Calculated properties

## interstitial-C-containing asymmetric Σ27 GB in bcc W, planes (1 -4 1)/(-11 -4 5), misorientation angle 35.4°, rank 26 among 77 sites, lowest MLIP energy first, solute density 0.78 nm⁻²
r2SCAN results
minimum C-W distance: 2.05 Å
Bader charge of the C solute: -1.50 e
V_Vor of solute C: 11.1 Å^3